Computed values

CrSb$_2$S$_6$ in C2/m, No. 12 / hybrid DFT (HSE06) / calculated energy band gap 0.0 eV
Hf$_2$ZrZn in P4/mmm, No. 123 / DFT (r2SCAN) / cell volume per atom 20 Å³ per atom
Zn$_3$(VO)$_2$(PO$_4$)$_4$ in Fmm2, No. 42 / hybrid DFT (HSE06) / calculated energy band gap 3.1 eV
YSc$_2$Ni in Pnma, No. 62 / DFT (r2SCAN) / density of states at the Fermi energy 0.67 per eV per atom
LaGaSe$_2$ in C2, No. 5 / r2SCAN+rVV10 / elastic modulus c$_{46}$ -4.2 GPa
KBaYBr$_6$ in P$\bar{3}$1c, No. 163 / r2SCAN+rVV10 / energy offset between the first and second valence bands 0.00 eV
Ag$_5$CuF$_8$ in I$\bar{4}$, No. 82 / r2SCAN+U / Ag 4d orbital occupancy per atom 9.8 / occupied Ag 4d band centre relative to the VBM -1.49 eV / Cu 3d orbital occupancy per atom 9.1 / occupied Cu 3d band centre relative to the VBM -3.72 eV / F 2p orbital occupancy per atom 5.7 / occupied F 2p band centre relative to the VBM -3.85 eV
YScPd$_4$Al$_2$ in P$\bar{6}$m2, No. 187 / DFT (r2SCAN) / energy width ΔE of the hyperbolic window 0.00 eV / mean imaginary dielectric constant ε₂ due to interband transitions at wavelengths of 800 to 2500 nm 28